| formula | case | method | remark | lg of the substrate-to-substrate uptake rate ratio, W(110) divided by SiO2, T = 150 °C |
|---|---|---|---|---|
| pristine W(110) compared to a-SiO2 with a surface OH density of 4.1 per nm² | initial uptake of HfI4 after the inhibitor trimethoxy(propyl)silane (100 Pa; a layer with a one-molecule gap in each cell wherever it stays), gas-phase precursor at a pressure of 10 Pa | transition-state theory on optB88-vdW//r²SCAN+rVV10 (no better than guessing on published processes) | r2SCAN+rVV10 missed its lab check on sticking probabilities; first steps on ideal surfaces, not a film's selectivity; one patch of a glass that a learned potential made; the reference surface relaxed to a lower form; the slab has a lower form; this approach missed its lab check on selectivity | 0.0 |